DFT results

## Al(CH3)3(ads) on Ru(0001) with an initial acetylacetonate coverage of 2.5 per nm², 1.59 nm² cell, acac: acetylacetonate
rev-vdW-DF2 results
remark: an adsorbed state may be short-lived
d_max(Al-C) within the adsorbate: 2.03 Å

## Al(CH3)3* on Al-terminated RuAl(100) at a preadsorbed EtCp coverage of 2.5 nm⁻², slab area 1.61 × 10⁻¹⁴ cm² per cell
rev-vdW-DF2 results
d_max(Al-C) within the adsorbate: 1.99 Å

## Al(CH3CH(CH2)CH3)3 adsorbed on Al/Ni-terminated NiAl(110) precovered with 3.0 (EtCp) per nm², 1.64 nm² cell
rev-vdW-DF2 results
d_max(Al-C) within the adsorbate: 1.99 Å
longest C–C bond in the adsorbed species: 1.55 Å